[RPBE] Cu self-diffusion along the Σ13 (320)[001] symmetric tilt grain boundary in fcc Cu (remark: the same calculation in r2SCAN missed its lab check; may depend on the cell's width): activation energy for diffusion along [2-30] (including any defect formation energy) = 0.68 eV, activation energy in the easiest direction minus the bulk value = -1.11 eV